Formula; Case; Functional; Remark; E_removal (neutral HfBr to infinite separation, unrelaxed) [eV]
amorphous HfO2 with 6.7 OH per nm², then modified (OH replaced by Br: 0.8 per nm²); recoil ejection of HfBr from the surface, kick along the outward normal to the group HfBr as a whole, which has 6 Hf-O bonds to the surface and whose Hf lies 2.37 Å below the highest atom, 1.19 nm² cell at 0 K; RPBE on r²SCAN geometries; "not checked against measurements; a learned potential made the glass"; 18.43